Crystal	Symmetry	Theory	Result
Ti3Rh2Cu	Cmmm	DFT-r2SCAN	unscreened plasma energy of free electrons 3.99 eV; least unscreened plasma energy over polarisations 3.37 eV; lowest plasmon 13.75 eV; plasmonic quality −ε1/ε2 at 633 nm 0.06; sunlight absorbed by an opaque piece 42 %; daylight through a 10 nm film 37 %
PtPd3La2Ge4	P-4m2	DFT-r2SCAN	unscreened plasma energy of free electrons 4.47 eV; least unscreened plasma energy over polarisations 2.84 eV; lowest plasmon 12.91 eV; plasmonic quality −ε1/ε2 at 633 nm 0.22; sunlight absorbed by an opaque piece 41 %; daylight through a 10 nm film 36 %
Ga3Ru4Zr	R-3m	DFT-r2SCAN	unscreened plasma energy of free electrons 4.25 eV; least unscreened plasma energy over polarisations 4.04 eV; lowest plasmon 21.21 eV; sunlight absorbed by an opaque piece 49 %; daylight through a 10 nm film 23 %; width of hyperbolic range 0.00 eV
Cu3Ba	R-3m	DFT-r2SCAN	unscreened plasma energy of free electrons 4.17 eV; least unscreened plasma energy over polarisations 2.31 eV; lowest plasmon 6.92 eV; plasmonic quality −ε1/ε2 at 633 nm 0.75; sunlight absorbed by an opaque piece 39 %; daylight through a 10 nm film 42 %